Computed values

compound; space group; method; static permittivity; experiment
GeSi₂Se₆; No. 15; HSEsol; 8.9; -
Bi2Ti2O7; P21; r²SCANh; 66.0; Bi2Ti2O7 (Fd-3m): static permittivity 104
Ti₅Zr₃Bi₈O₂₈; No. 1; r²SCANh; 55.7; -
Bi3FeMo2O12; C2/c; r²SCAN+U, with HSE06's ε∞; 26.3; -
Zn₃CdS₄; No. 215; r2SCAN; 8.8; -
Mo₃V₂O₁₄; No. 13; r²SCAN+U; 111.5; -
olivine-type Ca₂SiSe₄; -; HSEsol; 8.0; -
anatase TiO2; I41/amd; r²SCANh; 42.8; static permittivity 31 (anatase)
CaNaCsI₃Br; No. 62; r2SCAN; 6.1; -
MoWO₆; No. 2; r2SCAN; 36.9; -
CuSrLiSiS₄; No. 7; r2SCAN; 10.2; -
Ti₂DyLaO₅S₂; No. 12; r2SCAN; 53.4; -